Compound & Case & Method & Remark & Segregation energy from the sixth atomic layer to an adatom's place (negative if favourable) [eV] & Segregation energy from the sixth atomic layer to the top atomic layer (a site that bears an adatom) (negative if favourable) [eV] & Segregation energy from the sixth atomic layer to the top atomic layer (a threefold site) (negative if favourable) [eV] & Segregation energy from the sixth atomic layer to the second atomic layer (negative if favourable) [eV] & Segregation energy from the sixth atomic layer to the third atomic layer (negative if favourable) [eV] \\
\hline
unpassivated Si(111)-2×2 surface with silicon adatoms & neutral Pb atom on Si's site, 1.54 nm² cell & RPBE//r²SCAN+rVV10 & r2SCAN+rVV10 missed its lab check & -2.07 & -1.01 & -1.44 & -0.60 & -0.29 \\